Simulation summary

When rhombohedral Cu2Se3 [R-3m, no. 166] (using the Cu2Te3 cell parameters) is calculated with r²SCAN+D3(BJ), the density of states within about 0.2 eV of the Fermi level is 0.563 states/eV per atom. We ran SCAN on tetragonal Cr3Al4 [I4/mmm, no. 139] ((001) plane strained biaxially by -1.6%) and found that its density of states within about 0.2 eV of the Fermi level is 0.323 states/eV per atom, its spin polarisation near the Fermi level is -16.11 %, its largest spin moment on one atom is 2.275 μB, its energy relative to the unstrained cell is 5.662 meV/atom and its mean in-plane stress, positive in tension is -4.499 GPa. When Ta3WS6 [R3] is calculated with DFT-PBEsol, the density is 8.918 g/cm³, the mean distance to the nearest neighbour is 2.422 Å, the lattice constant a is 5.670 Å, the lattice constant c is 18.44 Å and the mean distance from the S site to its 4 nearest neighbours is 2.447 Å. When trigonal NaAlTe2 [P-3m1, no. 164] is calculated with DFT (LDA), the mean electron effective mass is 0.30 electron masses. We ran r²SCAN+SOC on orthorhombic ZrNbMo2Si2 [Pmn2_1, no. 31] and found that its formation energy is -0.65 eV per atom. When orthorhombic CaCu4P2 [Cmmm, no. 65] is calculated with DFT-r2SCAN, the density of states within about 0.2 eV of the Fermi level is 0.264 states/eV per atom. We ran DFT-PBEsol on tetragonal Fe3Co3Ni [I4mm, no. 107] ((110) plane strained biaxially by +2.4%) and found that its volume is 10.8 Å³ per atom. We ran G0W0+BSE on monoclinic hafnium germanate [C2/m, no. 12] (using the TiGeO4 cell parameters) and found that its binding energy of the lowest direct exciton is 0.676 eV, its reflectance at 589 nm is 10.64 % and its refractive index at 589 nm is 1.968.